First-principles data

## Cs₂PtH₄ [P4₂/mnm]
r²SCAN results
cell parameter a: 6.198 Å
c-axis lattice parameter: 8.769 Å

## CuInCl4 [I-4], neutral In-on-Cu antisite, 30-atom cell
AM05 results
calculated largest eigenvalue gap in the neighborhood of the Fermi level: 1.466 eV
calculated gap between the highest occupied and lowest unoccupied levels: 1.466 eV

## Ba3CaMg4Bi8 [I4mm]
r²SCAN results
mass density: 6.855 g/cm³
mean nearest-neighbour distance: 3.181 Å
cell parameter a: 6.594 Å
c-axis lattice parameter: 24.75 Å
avg. distance from Ba to its 12 NNs: 3.824 Å
avg. distance from Ca to its 12 NNs: 3.764 Å

## Ca₄HfNb₃N₈ [R3̄m]
PBEsol results
incompressibility: 200 GPa

## GeI2 [P-3m1], sheet, 4 layers
rev-vdW-DF2 results
mean nearest-neighbour distance: 3.017 Å
vertical height h between the lowest and highest atoms: 24.32 Å
mean interlayer d-spacing: 6.930 Å

## Ca₃Pt₂Au(100) slab [Cmmm], 4.9-Å-thick slab
r²SCAN results
DOS near E_F (about ±0.2 eV): 0.210 states/eV per atom

## Sc₅Si₃ [P6₃/mcm], As_Sc (8-fold site), sublattice concentration 1/20
HSE06 results
DOS near E_F (about ±0.4 eV): 0.442 states/eV per atom

## IrB, slab cut parallel to the (100) plane, roughly 8 Å in thickness, outermost Ir sites occupied by Co
r²SCAN results
net magnetization: 0.22 Bohr magnetons per atom